{"formula": "OH-terminated amorphous HfO2 (6.7 OH nm⁻²)", "case": "reaction [C6H6N]* + GaCl3 → Cl* + [C6H6N]GaCl2 at a full inhibitor layer of aniline (bound by aniline + OH* → C6H6N* + H2O; 4.2 per nm²), less one molecule per cell,, lateral cell area: 1.19 nm²", "xc": "rev-vdW-DF2//r2SCAN+rVV10", "remark": "not checked against measurements; from a constrained structure, not a true saddle; one patch of a glass that a learned potential made", "saddle-point energy relative to the isolated reactants [eV]": -0.42, "activation barrier relative to the adsorbed state [eV]": 0.58}
{"formula": "bare W(110) surface", "case": "reaction Hf(NMe2)4 → C8H23HfN4* + H* (by C-H scission; Hf(NMe2)4 = tetrakis(dimethylamido)hafnium) at a full inhibitor layer of diethyl disulfide (bound by Et2S2 → 2 C2H5S*; 2.7 per nm²), less one molecule per cell,, lateral cell area: 1.48 nm²", "xc": "r2SCAN+rVV10", "remark": "not checked against measurements; an unconfirmed saddle", "saddle-point energy relative to the isolated reactants [eV]": -0.29, "activation barrier relative to the adsorbed state [eV]": 0.62, "increase in TS energy caused by the inhibitor, relative to the uninhibited surface, each at its best site [eV]": 3.32}
{"formula": "TiN(100) (clean surface)", "case": "reaction [C6H6N]* + Ru(chd)(CO)3 → [C6H6N]Ru(chd)(CO)2* + CO (Ru(chd)(CO)3 = tricarbonyl(1,3-cyclohexadiene)ruthenium) at a full inhibitor layer of aniline (bound by aniline → C6H6N* + ½ H2; 4.5 per nm²), lateral cell area: 1.78 nm²", "xc": "r2SCAN+rVV10", "remark": "not checked against measurements; from a constrained structure, not a true saddle", "saddle-point energy relative to the isolated reactants [eV]": 4.30, "activation barrier relative to the adsorbed state [eV]": 4.80}
{"formula": "bare Cu(111) surface", "case": "reaction HfCl4 → HfCl3* + Cl* at a full inhibitor layer of FC6H4NH2 (bound by FC6H4NH2 → C6H5NF* + ½ H2; 5.4 per nm²), less one molecule per cell,, lateral cell area: 1.48 nm²", "xc": "optB88-vdW//r2SCAN+rVV10", "remark": "not checked against measurements; the inhibitors move aside, over an unknown barrier; the top may be a constrained point on the way into the layer", "saddle-point energy relative to the isolated reactants [eV]": 0.49, "activation barrier relative to the adsorbed state [eV]": 1.03, "increase in TS energy caused by the inhibitor, relative to the uninhibited surface, each at its best site [eV]": 1.20}
{"formula": "bare Ru(10-10) surface", "case": "reaction HfCl4 → HfCl3* + Cl* at a full inhibitor layer of aniline (bound by aniline → C6H6N* + ½ H2; 3.3 per nm²), less one molecule per cell,, lateral cell area: 0.92 nm²", "xc": "r2SCAN+rVV10", "remark": "not checked against measurements; r2SCAN+rVV10's magnetism here may be an artefact", "saddle-point energy relative to the isolated reactants [eV]": -1.27, "activation barrier relative to the adsorbed state [eV]": 0.45, "increase in TS energy caused by the inhibitor, relative to the uninhibited surface, each at its best site [eV]": 2.81, "reaction energy with the products still adsorbed, referenced to the separated reactants [eV]": -2.15}
{"formula": "methylated amorphous SiO2 (a model of SiOCH), with 2.8 Si-CH3 and 1.4 OH per nm², carrying the product of O-H* + CoCp(CO)2 → O-Co(CO)2* + CpH", "case": "reaction Co(CO)2* + H2 → CoH(CO)2* + H* (with that H on an atom that held the fragment), lateral cell area: 1.45 nm²", "xc": "r2SCAN+rVV10", "remark": "not checked against measurements; a structure isn't fully relaxed; one patch of a glass that a learned potential made; the slab may have a lower form", "saddle-point energy relative to the isolated reactants [eV]": 0.25, "reaction energy with the products still adsorbed, referenced to the separated reactants [eV]": -0.26}